Computed values

α-cristobalite SiO$_{2}$(101) slab with 4.9 single Si–OH groups per square nanometer of surface, reaction O-BBr2* + H2O → O-BBr(OH)* + HBr (co-reactant's ligand exchange; following O-H* + BBr3 → O-BBr2* + HBr; the grafted B is bonded to one O of the surface), cell area 1.63 nm² by HSE06-D3(BJ)//r²SCAN+rVV10 with a ωB97M-V cluster correction (remark: r2SCAN+rVV10 missed its lab check on barriers) => E$_{a}$ (from the adsorbed state) 0.61 eV, transition-state energy relative to the separated reactants -0.53 eV, reverse energy barrier from the product state before desorption 0.41 eV, overall barrier for reaction and desorption, taken as the largest uphill energy difference from any earlier to any later state 0.61 eV
amorphous-state AlF$_{3}$, ligand transfer F* + Sn(acac)2 → acac* + SnF(acac), which hands acac to a top Al atom (originally bonded to 5 F), 1.39 nm² supercell by HSE06-D3(BJ)//r²SCAN+rVV10 (remark: r2SCAN+rVV10 missed its lab check on barriers; a higher saddle may lie on the way; a lower path may exist; one site of one small amorphous model; the barrier may be largely the molecule's release from another site; the saddle may be that of another motion) => intrinsic activation energy (relative to the adsorbed reactant) 2.37 eV, transition-state energy relative to the separated reactants 0.04 eV, transition-state energy relative to the adsorbed products 1.48 eV
Ge(001)-(2×1)-H surface, reaction AsH3(g) + H* → AsH2* + H2(g) (exchange with a surface group; the two bonds swap partners) at a surface Ge atom, 2.56 nm² supercell by HSE06-D3(BJ)//r²SCAN+rVV10 (remark: not checked against measurements) => activation barrier from the adsorbed state 1.94 eV, transition-state energy relative to the separated reactants 1.61 eV, energy barrier of the reverse surface reaction, from adsorbed products 2.28 eV, energetic span of the reaction path, desorption included (largest rise from any state to a later one) 1.94 eV
β-Si$_{3}$N$_{4}$(0001) with 6.0 surface NH$_{2}$ and 6.0 surface NH species per square nanometre, reaction N-H* + HfBr4 → N-HfBr3* + HBr (first ligand exchange), 1.50 nm² supercell by rev-vdW-DF2//r²SCAN+rVV10 (remark: r2SCAN+rVV10 missed its lab check on barriers; a lower path may exist) => activation barrier from the adsorbed state 0.68 eV
bare rutile GeO2(110), etch step *GeBr2 + HBr(g) → *GeBr2-Br + H (on 1 O) (HBr splitting its H-Br bond; once the site has reacted with 2 HBr), 1.07 nm² cell by rev-vdW-DF2//r²SCAN+rVV10 (remark: not checked against measurements; sensitive to the slab's thickness) => energy barrier from the adsorbed reactants to the transition state 0.94 eV, transition-state energy relative to the separated reactants 0.45 eV, overall E$_{a}$ (max. rise from any state to a later state) 0.94 eV
diamond(111) with one F on each top C atom, etch step (*C)3CF + HF(g) → (*C)2CF2 + *CH (HF breaking the C-C back bond), cell area 0.88 nm² by RPBE//r²SCAN+rVV10 (remark: r2SCAN+rVV10 missed its lab check on barriers) => energy barrier from the adsorbed reactants to the transition state 10.59 eV, transition-state energy relative to the separated reactants 10.64 eV, E$_{a}$ (reverse) 1.64 eV, overall E$_{a}$ (max. rise from any state to a later state) 10.64 eV
(10$\bar{1}$4) CoCl$_{2}$, ligand transfer Cl* + CF3COOH → CF3COO* + HCl, which hands CF3COO to a top Co atom (originally bonded to 5 Cl), 1.49 nm² supercell by RPBE//r²SCAN+rVV10 (remark: r2SCAN+rVV10 missed its lab check on barriers; a lower path may exist) => intrinsic activation energy (relative to the adsorbed reactant) 1.05 eV, transition-state energy relative to the separated reactants 0.90 eV, transition-state energy relative to the adsorbed products 0.14 eV, effective barrier including desorption, defined as the largest rise from any state to a later state 1.05 eV
fluorinated Ia-3 In$_{2}$O$_{3}$(111) carrying 10.1 F per square nanometre, etch step *InF4 + HCl(g) → *InF4-Cl + H (on 1 F) (HCl splitting its H-Cl bond), cell area 1.78 nm² by HSE06-D3(BJ)//r²SCAN+rVV10 (remark: not checked against measurements; a barrierless path may exist; the surface has many forms, and lower ones may exist) => energy barrier from the adsorbed reactants to the transition state 0.02 eV, transition-state energy relative to the separated reactants -0.36 eV
WO$_{3}$ with an amorphous structure, reaction W-O + NH3 → W-NH2 + H-O of one molecule with one W-O bond, at the bond giving the lowest saddle point located by r²SCAN on r²SCAN+rVV10 geometries (remark: barely checked against measurements; a learned potential made the glass; its cells are open ones, with large voids; probably about 0.2 eV too low, to judge by coupled cluster on molecules; the search is unsure in glasses with a metal) => ΔE‡ relative to the molecule's lowest minimum beside the bond 1.14 eV
hydroxylated rutile-SnO$_{2}$(110) carrying 4.7 terminal OH nm⁻² and 4.7 bridging OH nm⁻², reaction OH* + NH3 → NH2* + H2O (surface group's replacement), 1.29 nm² supercell by r²SCAN+rVV10 (remark: not checked against measurements; sensitive to the slab's thickness) => activation barrier from the adsorbed state 2.29 eV, transition-state energy relative to the separated reactants 1.71 eV, energy barrier of the reverse surface reaction, from adsorbed products 1.92 eV
otherwise H-covered 3C-SiC(001)-2×1, reaction SiCl2(g) + CH3* → CH2(SiHCl2)* (insertion in a surface bond) at a surface Si atom, co-adsorbed H on an adjacent Si, slab supercell with 1.52 nm² surface area per side by rev-vdW-DF2//r²SCAN+rVV10 (remark: not checked against measurements) => activation barrier from the adsorbed state 1.88 eV, transition-state energy relative to the separated reactants 1.50 eV, energy barrier of the reverse step 3.08 eV, energetic span of the reaction path (largest rise from any state to a later one) 1.88 eV
bare GaAs(110), etch step *GaBr + Br2(g) → *GaBr-Br + Br (on 1 As), where Br is shared with Ga (Br2 splitting its Br-Br bond; once the site has reacted with 1 Br2), 1.35 nm² cell by HSE06-D3(BJ)//r²SCAN+rVV10 (remark: not checked against measurements; a barrierless path may exist; a higher saddle may lie on the way; a lower path may exist; the molecule first splits at other atoms; the saddle covers only a later part of the step) => activation energy relative to the start of the reaction path 0.85 eV, transition-state energy relative to the separated reactants -1.54 eV